| Formula | Case | Method | ²⁷Al C$_{Q}$ [MHz] | net unpaired spin inside the atomic Voronoi polyhedron [electrons] |
|---|---|---|---|---|
| wurtzite AlN | N-on-Al antisite defect ($\mathrm{N_{Al}}$), charge +3, spin 1/2, about Cs symmetry, nucleus: Al with 4 N at 1.88 to 1.91 Å, 3.37 Å from the atom with the most spin | PBEsol on HSE06 geometries | 2.16 | 0.000 |